Simulation summary

Crystal  Symmetry  Case  Theory  Remark  Result
solid Cu2(iPr-amd)2  -  molecular crystal, space group C2/c, 4 formula units per primitive cell  PBE0-D4//rev-vdW-DF2  the same calculation in rev-vdW-DF2 missed its lab check on differences between like compounds; melting and decomposition are ignored; this method overstates metal-organics' vapor pressures, on average over tenfold; a very soft mode may overstate the entropy and pressure  decadic logarithm of the saturation pressure p_sat in Pa at 25 °C -3.5; decadic logarithm of the saturation pressure p_sat in Pa at 150 °C 2.7; decadic logarithm of the saturation pressure p_sat in Pa at 200 °C 4.3; decadic logarithm of the saturation pressure p_sat in Pa at 250 °C 5.6; T_sub at a vapor pressure of 1 Torr 406 K
interstitial hydrogen in amorphous InGaZnO₄ quenched at 270 K/ps  -  168-atom sample no. 2  DFT-HSE06  a learned potential made the glass; the activation energy is too high, to judge by measurements  long-range diffusion barrier relative to the most stable site, q = +1 1.47 eV
adsorbed HI on ε-TaN(101̄1) (N termination)  -  -  detailed balance with unit sticking on RPBE//rev-vdW-DF2  the same calculation in rev-vdW-DF2 missed its lab check on binding energies; some starts fell apart, so it may be short-lived  log10 k_des(200 °C) in s⁻¹ 9.9; log10 k_des(300 °C) in s⁻¹ 10.8; log10 k_des(400 °C) in s⁻¹ 11.4
bare m-HfO₂(001) surface  -  C atom (in C3H9Si; bonded to 3 H and Si; one of 3 alike) of reacted SiMe3Cl (split into C3H9Si (on O) and Cl (on Hf)), coverage 0.95 per nm²  r²SCAN ΔSCF on r²SCAN+rVV10 geometries  its lab check passed, but had no case like this; the surface is metastable, as it has a lower form; other products may be lower  C 1s XPS peak position on a binding-energy scale zeroed at the adsorbate-free surface's vacuum level and calibrated with one measured line 289.33 eV
HNMe2 adsorbed on fluorinated α-Al2O3(0001), with 15.3 bridging F per nm²  -  coverage 0.73 per nm², intact  RPA@PBEsol//r²SCAN+rVV10  not checked against measurements  ΔE_ads (negative means binding) -0.16 eV
Cl-atom loss on electron ionization of gaseous AgCl(C₂H₄) (products: Ag(C₂H₄)⁺ + Cl + 2 e⁻)  -  -  ωB97M-V//ωB97X-D3(BJ)  not checked against measurements  0 K thermochemical threshold energy 10.16 eV
bare Mo(110) surface  -  bis(ethylcyclopentadienyl)ruthenium adsorbed on a full inhibitor layer of bis(dimethylamino)dimethylsilane (bound by SiMe2(NMe2)2 → SiC6H17N2* + ½ H2; 2.0 per nm²), less one molecule per cell,, 1.54 nm² cell, gas at 10 Pa  transition-state theory on rev-vdW-DF2//r²SCAN+rVV10  not checked against measurements; with estimated vibrations  lg θeq for molecular adsorption at 250 °C, with no reactions considered 0.0
Pt (platinum)  Fm3̄m, cubic  (111) cleavage through a layer of substitutional Si on Pt sites, 3.72 Si per nm² or 1 per 4 primitive cells of the plane, neutral cell, cut between atomic planes 2.27 Å apart  r²SCAN+rVV10 on r²SCAN geometries  not checked against measurements  relaxed work of separation W_sep (both surfaces combined) 3.75 J m⁻²